Computed values

Task: estimate the DFT-PBEsol result for the band of the Hf-O stretch of O bonded to Hf and Si (mixed with the motion of the slab's own bonds; Si-O stretch of O bonded to Hf and Si; one mode per cell) at the reacting site before the step O-H* + O-HfCl3* → (O)2HfCl2* + HCl (earlier: HfCl4 binds at O-H and loses Cl as HCl) on (2×1)-reconstructed Si(100) surface with each dimer capped by one OH and one H and all OH on the same side of the row (1.2 nm² surface cell).
Answer: d_avg of the bonds involved in the stretching mode 1.924 angstrom

Task: estimate the DFT-PBEsol result for the band of the O-H stretch of weakly hydrogen-bonded OH bonded to Hf and Si (one mode per cell) at the reacting site after the step O-HfCl3* + H2Se → O-HfCl2(SeH)* + HCl (earlier: HfCl4 binds at O-H and loses Cl as HCl) on α-cristobalite SiO₂(101) surface with 4.9 single silanol groups per nm² (1.6 nm² surface cell) (remark: the product may have lower forms).
Answer: d_avg of the bonds involved in the stretching mode 0.997 angstrom

Q: What does r²SCAN+rVV10 give for the band of the O-H stretch of weakly hydrogen-bonded OH bonded to Ga (one mode per cell) at the reacting site after the step O-ZrCl3* + H2O → O-ZrCl2(OH)* + HCl (earlier: ZrCl4 binds at O-H and loses Cl as HCl) on amorphous InGaZnO₄ slab bearing 6.9 OH per square nanometer of surface (1.2 nm² surface cell) (remark: one small patch, and a learned potential made the glass; other bonds also changed, which the equation doesn't show; the product may have lower forms)?
A: The d_avg of the bonds involved in the stretching mode is 0.967 angstrom, the Cartesian interatomic force constant along the bond is 47.9 eV/Å² and the H-bond length d(H···O) is 2.50 angstrom.

Task: estimate the r²SCAN+rVV10 result for the band of the antisymmetric Si-N stretch of N bonded to Hf and two Si (one mode per cell) at the reacting site after the step N-HfCl(NH2)2* + NH3 → N-Hf(NH2)3* + HCl (earlier: HfCl4 binds at N-H and loses Cl as HCl, then NH3 replaces the grafted group's Cl with NH2, releasing HCl (twice)) on (0001) face of beta-Si₃N₄ carrying 6.0 NH₂ sites and 6.0 NH sites per nm² (1.5 nm² surface cell) (remark: the product may have lower forms).
Answer: d_avg of the bonds involved in the stretching mode 1.695 angstrom, Cartesian interatomic force constant along the bond 20.7 eV/Å² and share of the assigned vibration in the band 66 %